Simulation summary

SnTe₂S₆ in #12, (201̄) slab, terminated by 2 S over S, from the bulk band edges
functional: HSE06
CBM depth below vacuum: 5.1 eV

Al₂AsP in #115, (001) slab, terminated by half a plane of Al over P, from the bulk band edges
functional: r2SCAN
CBM depth below vacuum: 4.1 eV

CsTmSiS₄ in #19, (010) slab, terminated by half a plane of S over S, from the bulk band edges
functional: r2SCAN+rVV10
remark: 4f levels left out
CBM depth below vacuum: 2.9 eV

Cs2PSe5 in P-1, (100) surface, ending in Se over Cs, from the bulk band edges
functional: r2SCAN+rVV10
CBM depth below vacuum: 3.2 eV

KAuF₆ in #166, (101̄0) slab, terminated by F over 2 F and KAu, from the bulk band edges
functional: HSE06
CBM depth below vacuum: 6.5 eV

Mn3WO6 in R-3, (02-21) surface, ending in O over Mn2O, from the bulk band edges
functional: r2SCAN+U
CBM depth below vacuum: 3.3 eV

CdZn₃O₄ in #31, (110) slab, terminated by CdO over ZnO, from the bulk band edges
functional: r2SCAN
CBM depth below vacuum: 5.0 eV

SrAg₂NiF₆ in #14, (010) slab, terminated by F over F and AgF, from the bulk band edges
functional: HSE06
CBM depth below vacuum: 3.3 eV

Ruddlesden-Popper Ca₄Ti₃O₁₀, (100) slab, terminated by 3 O over 2 O, from the bulk band edges
functional: r2SCAN
CBM depth below vacuum: 3.6 eV

MgIn₂O₄ in #91, (210) slab, terminated by half a plane of Mg₂O₄ over MgIn₃O₄, from the bulk band edges
functional: HSE06
CBM depth below vacuum: 4.3 eV

CuPt-ordered InGaP₂ in #160, (011̄8) slab, terminated by P over InGaP, from the bulk band edges
functional: HSE06
CBM depth below vacuum: 4.1 eV

Sr₃CaSn₄O₁₂ in #6, (010) slab, terminated by O over O and 2 Sn, from the bulk band edges
functional: r2SCAN
CBM depth below vacuum: 3.6 eV

chalcopyrite CuFeS₂, (110) slab, terminated by CuFeS₂ over CuFeS₂, from the bulk band edges
functional: HSE06
CBM depth below vacuum: 5.1 eV

Mg₂CdZn₂Se₅ in #44, (010) slab, terminated by ZnSe over MgSe, from the bulk band edges
functional: HSE06
CBM depth below vacuum: 4.1 eV

Ga₄SbAs₃ in #215, (210) slab, terminated by half a plane of Ga over SbAs, from the bulk band edges
functional: HSE06
CBM depth below vacuum: 4.0 eV

norsethite BaMg(CO₃)₂ in #166, (101̄4) slab, terminated by O over 2 O, from the bulk band edges
functional: r2SCAN
CBM depth below vacuum: 1.4 eV

BaCaAs₂ in #187, (101̄0) slab, terminated by Ca over 2 As, from the bulk band edges
functional: r2SCAN+rVV10
CBM depth below vacuum: 2.3 eV

K2SnCl4·H2O in Pnma, (100) surface, ending in 2 Cl over H, Sn, HO and 2 K, from the bulk band edges
functional: HSE06
CBM depth below vacuum: 2.0 eV

AgCuCdSiS₄ in #82, (112) slab, terminated by S over 2 S, from the bulk band edges
functional: r2SCAN
CBM depth below vacuum: 4.6 eV

AgZn₂GaSe₄ in #121, (110) slab, terminated by AgGaSe₂ over Se, from the bulk band edges
functional: HSE06
CBM depth below vacuum: 4.2 eV

La₂MgRuO₆ in #148, (0001) slab, terminated by half a plane of Mg over LaO₃, from the bulk band edges
functional: HSE06
CBM depth below vacuum: 1.9 eV

La2W2O9 in P-1, (010) surface, ending in W over 2 O, from the bulk band edges
functional: r2SCAN
CBM depth below vacuum: 4.1 eV

MnGa₂F₆ in #15, (010) slab, terminated by 2 F over 2 F and 2 Ga, from the bulk band edges
functional: r2SCAN+U
CBM depth below vacuum: 2.9 eV

Ba₂InGaO₅ in #74, (110) slab, terminated by half a plane of InO over Ba, from the bulk band edges
functional: HSE06
CBM depth below vacuum: 1.8 eV